Simulation summary

B<sub>2</sub>NP (R3m), under biaxial strain of -2% in the (0001) plane | GFN1-xTB (tight binding) | energy relative to the unstrained cell 11.18 meV/atom | mean in-plane stress, positive in tension -10.45 GPa